First-principles data

With LAK, we obtain for the lanthanum iron silicide LaFe2Si in #194 an electronic density of states near the Fermi level (within about 0.2 eV) of 0.653 states/eV per atom, a spin polarization around the Fermi energy of -48.85 % and a largest local magnetic moment (spin contribution) of 2.596 μ_B.